Calculated properties

We ran GGA-PBEsol on Au6GeSO8 (I41/amd) (on the lattice of Ag6GeSO8) and found that its average DOS within approximately ±0.4 eV of the Fermi level is 0.335 states/eV per atom. We ran GGA-PBEsol on Pb$_{4}$ZnSe$_{2}$Te$_{3}$ (I4mm, #107) and found that its calculated E$_{g}$ (direct) is 0.601 eV. We ran PET-MAD-S 1.6 (machine-learned potential) on Hf$_{5}$Pt$_{3}$ (P-4m2, #115) (remark: without LO-TO splitting) and found that its highest optical phonon frequency at Γ is 224 1/cm. When C4H6N4O3S2 (P-1) (at 6 GPa) is calculated with rVV10 (remark: doubtful), the directional harmonic mean hole mass ⟨1/m$_{h}$*⟩⁻¹ is 3.987 m_0. When C$_{3}$BrN (P2$_{1}$/m, #11) (under 4 GPa pressure) is calculated with PBEsol+D3(BJ), the calculated E$_{g}$ is 2.98 eV. When InN (F-43m, #216) (under +6.75% shear between [110] and [001]) is calculated with r²SCAN, the mean distance to the closest neighbouring atom is 2.151 Å, the d$_{min}$(In–first shell) is 2.151 Å and the longest In–neighbour distance in the first coordination sphere is 2.184 Å. We ran GGA-PBEsol on Mg$_{2}$CdZn$_{4}$O$_{7}$ (R3m, #160) (-3% [0001] uniaxial strain) and found that its electron band mass is 0.16 m_0. When InBiSe$_{2}$ (P4/mmm, #123) is calculated with optPBE-vdW (remark: doubtful), the average DOS within approximately ±0.2 eV of the Fermi level is 0.464 states/eV per atom and the Fermi velocity averaged over the Fermi surface is 4.557 10⁵ m/s.